| compound | space group | system | method | remark | result |
|---|---|---|---|---|---|
| ordered Hf$_{0.5}$Zr$_{0.5}$O$_2$ | Pc | Va$_{Zr}$ center, polar orthorhombic phase, Hf and Zr in alternate (001) planes, charge -1, spin 1/2, about C1 symmetry, nucleus: Zr with 7 O at 2.09 to 2.32 Å, 2.98 Å from the atom with the most spin | PBEsol on HSE06 geometries | the state is in doubt | quadrupole coupling eQVzz/h of ⁹¹Zr -35.5 MHz; net spin on the atom (in its Voronoi cell) 0.009 electrons |
| 2H-WS2 (P63/mmc) with P on 2.08% of the S sites (7.7×10²⁰ cm⁻³) | - | bulk layered crystal, periodic array of neutral dopants, at the undoped r2SCAN+rVV10 lattice, no spin-orbit coupling | r2SCAN on r2SCAN+rVV10 geometries | not checked against measurements | dopant scattering potential for holes (rms matrix element times cell volume, between states 0.66 Å⁻¹ apart and 0.67 eV from the band edge) 99 eV Å³ |
| aluminum nitride | - | N$_{Al}$ center, net spin 1 μB at charge -1 and 2 μB at charge -2 | HSE06 | one vibration describes it poorly; from an extrapolated curve; such values missed their lab check | Huang Rhys factor (charge -2, from the geometry of charge -1) 110 |
| dissociation of H from adsorbed SiH$_3$OC(CH$_3$)(CHC(CH$_3$)(O)), leaving SiH$_2$OC(CH$_3$)(CHC(CH$_3$)(O))* with H* also adsorbed, at Ir(111) | - | - | RPBE//rev-vdW-DF2 | the barrier may be far too high, as the path may not begin at the reactant's lowest pose; it probably has a faster way to split; no saddle was found on the path; further bonds break past the saddle; the top lies below the separated reactants or products | energy of the proposed path's top relative to the gas-phase reactant 0.19 eV |
| gas-phase dissociation SbH2Ph → SbH2 + Ph | - | - | B2GP-PLYP-D3(BJ)//ωB97X-D3(BJ) | not checked against measurements | bond dissociation energy at 0 K 2.86 eV |
| B2 adsorbate on Ru/Si-terminated RuSi(110) in the CsCl structure | - | - | RPBE//rev-vdW-DF2 | the same calculation in rev-vdW-DF2 missed its lab check | formation energy (against BH3(g) and H2(g)) -0.22 eV |
| surface reaction between Al(CH$_3$)$_3$Br* and MoO$_2$Br* giving Al(CH$_3$)$_2$Br* and MoO$_2$(CH$_3$)Br* on molybdenum (321) | - | - | RPBE//rev-vdW-DF2 | this method puts whole depositions too far uphill | reaction energy (each species adsorbed separately) -0.39 eV |
| H atom elimination from SiHClI upon gas-phase electron capture to leave the SiClI⁻ anion | - | - | CCSD(T)//ωB97X-D3(BJ) | not checked against measurements | thermochemical threshold energy at 0 K 0.54 eV |